Crystal  Space group  Theory  Result
orthorhombic CaCuGa  Imm2  r2SCAN  absolute value of the nuclear quadrupole coupling constant of gallium 6.69 MHz; highest Ga NQR frequency 3.82 MHz
orthorhombic CaNi4Ga  Cmmm  r2SCAN  absolute value of the nuclear quadrupole coupling constant of gallium 34.9 MHz; highest Ga NQR frequency 19.0 MHz
rhombohedral Tl2PbMo2O8  R-3m  r2SCAN  absolute value of the nuclear quadrupole coupling constant of molybdenum 2.04 MHz; highest Mo NQR frequency 0.611 MHz
orthorhombic Y5AlBi2  Pbam  r2SCAN+rVV10  absolute value of the nuclear quadrupole coupling constant of bismuth 66.2 MHz; highest Bi NQR frequency 11.0 MHz
BaAu2Ge2  I4/mmm  r2SCAN  absolute value of the nuclear quadrupole coupling constant of germanium 25.4 MHz; highest Ge NQR frequency 4.23 MHz
orthorhombic CaGaAlS4  Cmcm  r2SCAN  absolute value of the nuclear quadrupole coupling constant of gallium 13.2 MHz; highest Ga NQR frequency 7.37 MHz; main component Vzz of the EFG tensor at Al 0.97 ×10²¹ V/m²; (Vxx − Vyy)/Vzz at the Al site 0.60; absolute value of the nuclear quadrupole coupling constant of aluminum 3.43 MHz; highest Al NQR frequency 0.969 MHz
orthorhombic CaNiRh  Imma  r2SCAN  absolute value of the nuclear quadrupole coupling constant of nickel 2.52 MHz; highest Ni NQR frequency 1.40 MHz; main component Vzz of the EFG tensor at Rh -5.64 ×10²¹ V/m²; (Vxx − Vyy)/Vzz at the Rh site 0.15
rhombohedral Na2SrAg2Sb2  R-3m  r2SCAN+rVV10  absolute value of the nuclear quadrupole coupling constant of antimony 116 MHz; highest Sb NQR frequency 34.8 MHz
orthorhombic ScZr2TiCo2  Ibam  r2SCAN  absolute value of the nuclear quadrupole coupling constant of zirconium 30.0 MHz; highest Zr NQR frequency 8.98 MHz; main component Vzz of the EFG tensor at Ti 2.25 ×10²¹ V/m²; (Vxx − Vyy)/Vzz at the Ti site 0.10; absolute value of the nuclear quadrupole coupling constant of titanium 13.4 MHz; highest Ti NQR frequency 2.87 MHz
orthorhombic CaGdCuSe2S  Cmcm  r2SCAN  absolute value of the nuclear quadrupole coupling constant of gadolinium 50.3 MHz; highest Gd NQR frequency 25.2 MHz; main component Vzz of the EFG tensor at Cu 0.21 ×10²¹ V/m²; (Vxx − Vyy)/Vzz at the Cu site 0.23; absolute value of the nuclear quadrupole coupling constant of copper 1.10 MHz; highest Cu NQR frequency 0.553 MHz
tetragonal HfVGa  I4/mmm  r2SCAN  absolute value of the nuclear quadrupole coupling constant of vanadium 4.29 MHz; highest V NQR frequency 0.914 MHz; main component Vzz of the EFG tensor at Ga -2.26 ×10²¹ V/m²; (Vxx − Vyy)/Vzz at the Ga site 0.40; absolute value of the nuclear quadrupole coupling constant of gallium 9.34 MHz; highest Ga NQR frequency 4.79 MHz
triclinic RbHg2InCl8  P-1  r2SCAN+rVV10  absolute value of the nuclear quadrupole coupling constant of indium 241 MHz; highest In NQR frequency 37.8 MHz
tetragonal KLi2AsS4  I-42m  r2SCAN  absolute value of the nuclear quadrupole coupling constant of lithium 0.139 MHz; highest Li NQR frequency 0.070 MHz; main component Vzz of the EFG tensor at As -0.11 ×10²¹ V/m²; (Vxx − Vyy)/Vzz at the As site 0.00; absolute value of the nuclear quadrupole coupling constant of arsenic 0.826 MHz; highest As NQR frequency 0.413 MHz
trigonal BiInV2O8  P-3m1  r2SCAN  absolute value of the nuclear quadrupole coupling constant of indium 151 MHz; highest In NQR frequency 25.1 MHz; main component Vzz of the EFG tensor at V 1.23 ×10²¹ V/m²; (Vxx − Vyy)/Vzz at the V site 0.00; absolute value of the nuclear quadrupole coupling constant of vanadium 1.55 MHz; highest V NQR frequency 0.332 MHz
tetragonal Li2BaSiSe4  I-42m  r2SCAN+rVV10  absolute value of the nuclear quadrupole coupling constant of barium 12.0 MHz; highest Ba NQR frequency 6.02 MHz; main component Vzz of the EFG tensor at Si 0.166 ×10²¹ V/m²; (Vxx − Vyy)/Vzz at the Si site 0.00; main component Vzz of the EFG tensor at Se 26.1 ×10²¹ V/m²; (Vxx − Vyy)/Vzz at the Se site 0.04
triclinic C10H5ClF2N2OS  P-1  r2SCAN+rVV10  absolute value of the nuclear quadrupole coupling constant of sulfur 29.3 MHz; highest S NQR frequency 15.9 MHz; main component Vzz of the EFG tensor at Cl 37.2 ×10²¹ V/m²; (Vxx − Vyy)/Vzz at the Cl site 0.02; absolute value of the nuclear quadrupole coupling constant of chlorine 73.5 MHz; highest Cl NQR frequency 36.7 MHz